Computed values

* Zr4CN3 (Cmmm): PBEsol density of states within about 0.2 eV of the Fermi level 0.281 states/eV per atom, shear modulus (Hill average) 170.1 GPa, Young's modulus (Hill average) 419.1 GPa, Poisson's ratio (Hill average) 0.232, longitudinal speed of sound in a polycrystal 8.211 km/s, transverse speed of sound in a polycrystal 4.851 km/s
* AuPd2Sn (P4/mmm): N12 (remark: doubtful: it relaxed to a cell whose proportions differ from the given one's by over 8%) density of states within about 0.2 eV of the Fermi level 0.525 states/eV per atom, mean Fermi velocity 4.894 10⁵ m/s, Drude plasma energy (mean over directions) 5.243 eV, Drude plasma energy (in the basal plane) 5.399 eV, Drude plasma energy (along c) 4.915 eV, resistivity times mean free path, ρλ (mean over directions) 11.15 10⁻¹⁶ Ω m²
* W2Rh2CuAl3 (P4mm), at the lattice parameters of W2Ag2CuAl3: LDA density of states within about 0.2 eV of the Fermi level 0.516 states/eV per atom
* MgHg3RhNi (C2/m), pressurized to 8 GPa: r²SCAN+rVV10 density of states within about 0.2 eV of the Fermi level 0.395 states/eV per atom
* 1T-TaSe2, -2% strain applied along the [1-100] axis: rVV10 density of states within about 0.2 eV of the Fermi level 0.537 states/eV per atom, mean Fermi velocity 5.116 10⁵ m/s, energy relative to the unstrained cell 3.411 meV/atom, uniaxial stress, positive in tension -2.419 GPa
* Ag2CuAsTe4 (I-4), biaxial ε∥ = +2%, (110) plane: r2SCAN density of states within about 0.2 eV of the Fermi level 0.259 states/eV per atom, energy relative to the unstrained cell 5.290 meV/atom, mean in-plane stress, positive in tension 1.382 GPa
* YZrNb2Ge2 (P4mm): HSEsol density of states within about 0.2 eV of the Fermi level 0.525 states/eV per atom
* Ca2IrNi (R3m): HSE06+D3(BJ) density of states within about 0.2 eV of the Fermi level 0.511 states/eV per atom, spin polarisation near the Fermi level -25.74 %, largest spin moment on one atom 0.136 μB
* CoCu (Pm-3m): HISS density of states within about 0.2 eV of the Fermi level 0.341 states/eV per atom, spin polarisation near the Fermi level -33.73 %, largest spin moment on one atom 2.474 μB
* VRh (Pm-3m), at the lattice parameters of VCo: r2SCAN density of states within about 0.2 eV of the Fermi level 1.018 states/eV per atom, mean Fermi velocity 4.048 10⁵ m/s, spin polarisation near the Fermi level 63.50 %, largest spin moment on one atom 1.318 μB
* La2AsTe (P4/mmm), at the lattice parameters of La2AsSe: HSE06 density of states within about 0.2 eV of the Fermi level 0.274 states/eV per atom, mean Fermi velocity 9.343 10⁵ m/s
* Ta4Zr2C3 (P31m): r2SCAN density of states within about 0.2 eV of the Fermi level 0.701 states/eV per atom
* TaTi2Al4 (I4/mmm): r²SCAN+SOC density of states within about 0.2 eV of the Fermi level 0.515 states/eV per atom
* TiPd2Cd (P4/mmm): HSE06 density of states within about 0.2 eV of the Fermi level 0.516 states/eV per atom, mean Fermi velocity 4.859 10⁵ m/s
* Ag6Al (C2/m): rev-vdW-DF2 density of states within about 0.2 eV of the Fermi level 0.286 states/eV per atom
* BaCrF6 (R-3m), -1% biaxial strain in the (0001) plane: LDA density of states within about 0.2 eV of the Fermi level 0.914 states/eV per atom, spin polarisation near the Fermi level 100 %, largest spin moment on one atom 1.857 μB